When Pb substituting for In (site 3 of 4) in In4NP2As [P1] (1 in 16) is calculated with AM05 (remark: doubtful: it includes the strain energy of another functional's geometry), the substitution energy is 0.81 eV.
When the point defect Mo_V (site 2 of 2) in InO8V2Y [No. 119] (1 in every 8 substituted) is calculated with GGA-PBEsol, the substitution energy is 2.29 eV.
We ran r2SCAN meta-GGA on the point defect Cd_Al (site 2 of 3) in Al4MnPt3Y2 [No. 21] (1 in every 12 substituted) and found that its substitution energy is 1.54 eV.
We ran rMS-RPBEl on the point defect As_S in GeIn2STe2 [No. 107] (1 in every 5 substituted) (remark: doubtful: it includes the strain energy of another functional's geometry) and found that its substitution energy is 0.23 eV.
We ran r2SCAN meta-GGA on As substituting for Pt in A15 Mo3Pt [Pm-3n] (1 in 8) and found that its substitution energy is 0.02 eV.
We ran r2SCAN+rVV10 on Ag substituting for Cu in TaNb4Cu4Si4 [I4/m] (1 in 8) (remark: doubtful: it includes the strain energy of another functional's geometry) and found that its substitution energy is 1.08 eV.
When the point defect In_Mn in MnSe4Y2 [No. 141] (1 in every 4 substituted) is calculated with r2SCAN meta-GGA, the substitution energy is 1.01 eV.
When the point defect Ge_N (next to 3 Zr) in N8Si3Zr3 [No. 146] (1 in every 16 substituted) is calculated with DFT-LDA (remark: doubtful: it includes the strain energy of another functional's geometry), the substitution energy is 6.79 eV.